First-principles data

gallium mononitride, Mn_Ga-Si_Ga associate, charge 0, spin 5/2, about Cs symmetry, nucleus: Ga with 4 N at 1.91 to 1.96 Å, 3.2 Å from the atom with the most spin, mean of 2 alike / r²SCAN on HSE06 geometries / ⁶⁹Ga quadrupolar coupling constant C_Q: -10.2 MHz / Voronoi atomic spin population ρ: 0.010 electrons
monoclinic gallium sesquioxide, C_O-Zn_Ga associate, charge 0, spin 1/2, on the Ga site with 4 O at a mean 1.84 Å and the O site with 3 Ga at a mean 1.87 Å, about C1 symmetry, nucleus: Ga with 4 O at 1.80 to 2.00 Å, 2.8 Å from the atom with the most spin / HSE06 / ⁶⁹Ga quadrupolar coupling constant C_Q: 49.9 MHz / quadrupolar asymmetry parameter η_Q: 0.49 / Voronoi atomic spin population ρ: 0.012 electrons / s-orbital spin population in the atom's PAW sphere: 0.004 electrons / site-projected net spin of p character (PAW sphere): 0.009 electrons / d-projected spin magnetization within the atom's PAW sphere: 0.001 electrons
α-Al2O3 in R-3c, C on O's site next to Ga on Al's site, charge -1, spin 1/2, about C1 symmetry, nucleus: Ga with 1 C at 1.86 Å and 5 O at 1.92 to 2.20 Å, part of the defect, 1.86 Å from the atom with the most spin / PBEsol on HSE06 geometries / ⁶⁹Ga quadrupolar coupling constant C_Q: -54.7 MHz / Voronoi atomic spin population ρ: 0.016 electrons
InGaZnO4 in P2/m, W on In's site next to Zn on Ga's site, Ga and Zn ordered in rows, charge +1, spin 1/2, on the In site with 6 O at a mean 2.19 Å, about C1 symmetry, nucleus: Ga with 5 O at 1.86 to 2.12 Å, 3.64 Å from the atom with the most spin / PBEsol on HSE06 geometries / ⁶⁹Ga quadrupolar coupling constant C_Q: 16.5 MHz / Voronoi atomic spin population ρ: 0.002 electrons
rutile germanium(IV) oxide in P4₂/mnm, No. 136, Al_Ge-Ga_Ge associate, charge 0, spin 1, about Cs symmetry, nucleus: Ga with 6 O at 1.87 to 2.06 Å, part of the defect, 2.06 Å from the atom with the most spin / HSE06 / ⁶⁹Ga quadrupolar coupling constant C_Q: 19.6 MHz / quadrupolar asymmetry parameter η_Q: 0.49 / Voronoi atomic spin population ρ: -0.011 electrons / s-orbital spin population in the atom's PAW sphere: -0.005 electrons / site-projected net spin of p character (PAW sphere): -0.010 electrons / d-projected spin magnetization within the atom's PAW sphere: -0.002 electrons